tetragonal MgHgZn₂Se₄ (I-42m)
functional: HSE06
theoretical band gap: 1.98 eV